Calculated properties

At the HSE06-D3(BJ) on r2SCAN+rVV10 geometries level, a bilayer of PtSSe (Se-Pt-S from the bottom) on GaS midway between AbbA BaC and AbbA CbA stacking (sites lettered from the bottom, anions in capitals, strained to a common lattice) (remark: not checked against measurements) shows an electrostatic potential step (vacuum above minus below) of -841.1 mV.

According to DFT-r2SCAN, Si on Ga's site next to interstitial F in InGaZnO4 in P2/m (with its cations ordered, net spin 1 μB at charge +1 and 0 μB at charge 0, in a metastable form at charge 0) (remark: the same atoms are lower as another defect; one charge would lose its carrier to a band; from an extrapolated curve; such values missed their lab check) has a relaxation energy (charge +1, from the geometry of charge 0) of 0.57 eV.

At the rev-vdW-DF2//r2SCAN+rVV10 level, the reaction Sb(CH3)3(g) → Sb(CH3)2* + CH3* (dissociative adsorption; Sb(CH3)2 goes to the Si rest atom and CH3 to the Si adatom) at an adatom and the nearest rest atom (bare Si and bare Si) on clean Si(111)-(2×2) adatom reconstruction (1.54 nm² cell) (remark: r2SCAN+rVV10 missed its lab check on barriers; a spin crossing wasn't calculated; the path was followed in a higher electronic state) shows a transition-state energy (relative to the separated reactants) of -0.09 eV and a reverse barrier of 2.27 eV.

According to DFT-r2SCAN, HfO2 (polar orthorhombic Pca2₁) doped with Eu on 6.25% of the cation sublattice and charge-balanced by vacancies on 1.56% of O sites (stress-free, one quasi-random Hf30Eu2O63 cell, uniform polarization reversal with oxygen crossing the cation planes, through Pbcm) (remark: the same calculation in r2SCAN+rVV10 missed its lab check; real films switch at far lower fields) has an intrinsic coercive field from the path's steepest slope (forward) of 19.0 MV/cm and an intrinsic coercive field from the path's steepest slope (backward) of 18.9 MV/cm.

At the rev-vdW-DF2 level, the reaction SiH2I2* → SiHI2* + H* on Si-terminated CoSi2(111) precovered with 3.6 CO per nm² (1.12 nm² cell) (remark: not checked against measurements) shows a reaction energy (each species adsorbed separately) of -0.62 eV.

According to DFT-HSE06, an added Ge atom (bonded to 3 N at 1.90 to 1.92 Å; 0.9 Å into the GaN from the interface at the Ga face (0001) of GaN) at a Ga dangling bond (backed by three N) with Ge in place of the Ga (charge +1; spin moment 1 μB; 0.9 Å into the GaN from the interface at the Ga face (0001) of GaN) in a stack of Al2SiO5/GaN(0001) interface (remark: one small model of the interface) has an intrinsic-atomic-orbital (IAO) charge of Ge (ground state) of 0.99 e.

At the HSE06-D3(BJ)//r2SCAN+rVV10 with a ωB97M-V cluster correction level, the etch step (*Ge)(*GeH)2Ge• + PF5(g) → (*Ge)(*GeH)2GeF + PF4(g) (the dangling bond taking F from PF5) on H/Ge(110) at a coverage of one H on every top-layer Ge atom (1.36 nm² cell) (remark: not checked against measurements) shows a reaction energy (from the separated reactants to the separated products) of 0.78 eV, a reaction energy (from the separated reactants to the adsorbed products, before desorption) of 0.40 eV and a desorption energy of the gaseous product of 0.38 eV.

According to DFT-r2SCAN, the Zr_La-Si_La associate in hexagonal lanthanum oxide (charge +2, C1 but nearly Cs symmetry, local vibrational mode: the 2nd highest of 4 found about its light atoms) (remark: its lab check passed, but had no case like this) has a harmonic wavenumber of 831 cm-1 and a harmonic wavenumber (³⁰Si in place of ²⁸Si at the defect's Si) of 820 cm-1.

According to DFT-r2SCAN, an O atom (bonded to 2 In and 2 Zn; 2.84 Å from the defect) at an O vacancy (charge +2; the missing O was bonded to 3 In; nearest metals In at 2.5 Å, In at 2.6 Å, In at 3.0 Å, Zn at 3.2 Å and Zn at 3.4 Å) in amorphous In-Ga-Zn-O (In:Ga:Zn = 3:1:2) (remark: such values missed their lab check; a learned potential made the glass) has a quadrupole coupling C_Q of ¹⁷O of -2.90 MHz and a field-gradient asymmetry η of 0.67.

According to HSE06 ΔSCF on r2SCAN+rVV10 geometries, a C atom (bonded to 3 H and Al; one of 2 alike) of intact adsorbed AlMe2(OiPr) on clean m-ZrO2(-111) (coverage 0.75 per nm²) (remark: its lab check passed, but had no case like this) has a core-level C 1s binding energy (from the vacuum level of the adsorbate-free surface, calibrated to one measured line) of 288.61 eV.

According to DFT-r2SCAN, a Ga atom (bonded to 4 O; 2.38 Å from the defect) at interstitial H (charge +1; as a hydroxyl; nearest metals Ga at 2.4 Å, Ga at 2.4 Å, In at 2.8 Å, In at 2.9 Å and Ga at 3.0 Å) in amorphous In-Ga oxide (In:Ga = 1:1) (remark: not checked against measurements; a learned potential made the glass; includes a lasting rearrangement of the glass; without the cell's charged background, about 0.2 eV higher per unit of positive charge; with the core hole its sign may differ) has an initial-state Ga 1s binding-energy shift (relative to its element's mean in the defect-free film) of 0.04 eV and an initial-state Ga 1s binding-energy shift (relative to the same atom without the defect) of 0.14 eV.

According to binary-encounter-Bethe (BEB) theory on G0W0 levels//ωB97X-D3(BJ), gaseous TaF4(OH) (name: tetrafluoro(hydroxo)tantalum) (remark: not checked against measurements) has a total electron-impact ionization cross section at 15 eV of 0.0811 Å², a total electron-impact ionization cross section at 20 eV of 1.59 Å², a total electron-impact ionization cross section at 30 eV of 4.74 Å², a total electron-impact ionization cross section at 50 eV of 8.08 Å², a total electron-impact ionization cross section at 70 eV of 9.56 Å² and a total electron-impact ionization cross section at 100 eV of 10.3 Å².

According to rev-vdW-DF2, Sb_3 cluster on the clean InP(110) surface (lowest form found, unreacted with the surface) (remark: the same calculation in r2SCAN+rVV10 missed its lab check) has a binding energy per atom against isolated adatoms (positive if bound) of 0.50 eV, an energy to detach one atom as an isolated adatom of 0.83 eV and a binding energy per atom against free atoms (positive if bound) of 2.68 eV.

At the DFT-HSE06 level, the La_Hf-F_O associate in monoclinic hafnium oxide (in its lowest form at each charge) (remark: not checked against measurements) shows a change in formation energy at a hydrostatic volume change of -1.5% (charge -2, Fermi level at the valence band top) of 301 meV, a change in formation energy at a hydrostatic volume change of +1.5% (charge -2, Fermi level at the valence band top) of -259 meV, a change in formation energy at -2% biaxial strain in the (001) plane (charge -2, Fermi level at the valence band top) of 465 meV, a change in formation energy at -1% strain under uniaxial stress along [100] (charge -2, Fermi level at the valence band top) of 97 meV and a change in formation energy at +1% strain under uniaxial stress along [100] (charge -2, Fermi level at the valence band top) of -98 meV.

At the RPBE//r2SCAN+rVV10 level, the ligand transfer F* + Ga(NMe2)3 → NMe2* + GaF(NMe2)2, which hands NMe2 to a top Al atom (originally bonded to 2 O and 2 F) on a-Al2O3 surface, F surface density 7.2 nm⁻² (1.11 nm² cell) (remark: not checked against measurements; one patch of a glass that a learned potential made; the surface is metastable, as it has a lower form) shows an adsorption energy before reaction (negative if bound) of -0.45 eV, a reaction energy (from the separated reactants to the separated products) of 0.38 eV, a reaction energy (from the separated reactants to the adsorbed products, before desorption) of 0.32 eV and a desorption energy of the gaseous product of 0.07 eV.

At the DFT-r2SCAN level, Ti substituting for Mo at the coincidence interface of tetragonal MoSi2(110) with Ta-terminated WC-type TaN(0001) (most stable site, one solute atom per 0.71 nm², matched at 4:9 surface cells, rotated by 0.1°, TaN strained by 2.8% and 2.5%) (remark: an idealized interface, with no sites tried inside the TaN) shows a shortest Ti-Si distance from the solute of 2.56 Å, a shortest Ti-Ta distance from the solute of 2.79 Å, a shortest Ti-Mo distance from the solute of 3.19 Å, a Bader charge of the Ti solute of 1.15 e, a Hirshfeld magnetic moment of the Ti solute of 0.00 μB and a Voronoi volume of the Ti solute of 14.1 Å³.